Crystal & Space group & Functional & Result \\
\hline
aluminum zirconium sulfide (AlZr$_{4}$S$_{8}$) & F-43m & DFT (r2SCAN) & number of 3p electrons per aluminum atom in filled states 1.5; number of 4d electrons per zirconium atom in filled states 2.8; number of 3p electrons per sulfur atom in filled states 4.6; normalized first moment of the occupied S 3p projected density of states about E$_{F}$ -4.23 eV \\
V$_{2}$O$_{3}$F & Amm2 & r2SCAN+U & number of 3d electrons per vanadium atom in filled states 3.0; DOS-weighted average of E − E$_{VBM}$ over occupied V 3d states -3.05 eV; number of 2p electrons per oxygen atom in filled states 4.9; DOS-weighted average of E − E$_{VBM}$ over occupied O 2p states -4.25 eV; number of 2p electrons per fluorine atom in filled states 5.6; DOS-weighted average of E − E$_{VBM}$ over occupied F 2p states -6.04 eV \\
ytterbium bismuth oxide (Yb$_{4}$Bi$_{3}$O$_{12}$) & P1 & DFT (r2SCAN) & number of 5d electrons per ytterbium atom in filled states 1.1; DOS-weighted average of E − E$_{VBM}$ over occupied Yb 5d states -3.60 eV; number of 4f electrons per ytterbium atom in filled states 13.1; DOS-weighted average of E − E$_{VBM}$ over occupied Yb 4f states -1.81 eV; number of 6s electrons per bismuth atom in filled states 1.4; DOS-weighted average of E − E$_{VBM}$ over occupied Bi 6s states -8.64 eV \\
C$_{2}$H$_{8}$N$_{4}$O$_{4}$Se & P-1 & r2SCAN+rVV10 & number of 2p electrons per carbon atom in filled states 1.8; DOS-weighted average of E − E$_{VBM}$ over occupied C 2p states -6.49 eV; number of 1s electrons per hydrogen atom in filled states 0.5; DOS-weighted average of E − E$_{VBM}$ over occupied H 1s states -7.64 eV; number of 2p electrons per oxygen atom in filled states 4.9; DOS-weighted average of E − E$_{VBM}$ over occupied O 2p states -2.70 eV \\
strontium rhodium iridium germanide (Sr$_{2}$RhIr$_{3}$Ge$_{4}$) & P-4m2 & DFT (r2SCAN) & number of 4d electrons per rhodium atom in filled states 8.5; normalized first moment of the occupied Rh 4d projected density of states about E$_{F}$ -2.80 eV; number of 5d electrons per iridium atom in filled states 8.2; normalized first moment of the occupied Ir 5d projected density of states about E$_{F}$ -2.94 eV; number of 4s electrons per germanium atom in filled states 1.5; normalized first moment of the occupied Ge 4s projected density of states about E$_{F}$ -9.30 eV \\
cerium nickel chloride (CeNiCl$_{6}$) & P-31m & r2SCAN+U+rVV10 & number of 5d electrons per cerium atom in filled states 2.0; number of 4f electrons per cerium atom in filled states 1.0; DOS-weighted average of E − E$_{VBM}$ over occupied Ce 4f states -0.88 eV; number of 3d electrons per nickel atom in filled states 8.3; DOS-weighted average of E − E$_{VBM}$ over occupied Ni 3d states -3.00 eV; number of 3p electrons per chlorine atom in filled states 5.3 \\
Dy-Ni-Bi compound DyNiBi & F-43m & DFT (r2SCAN) & number of 6p electrons per bismuth atom in filled states 3.7; DOS-weighted average of E − E$_{VBM}$ over occupied Bi 6p states -3.25 eV \\
lanthanum rhodium zinc silicide (LaRhZnSi$_{2}$) & I-4m2 & DFT (r2SCAN) & number of 3d electrons per zinc atom in filled states 9.9; normalized first moment of the occupied Zn 3d projected density of states about E$_{F}$ -7.67 eV; number of 3p electrons per silicon atom in filled states 3.1; normalized first moment of the occupied Si 3p projected density of states about E$_{F}$ -3.31 eV \\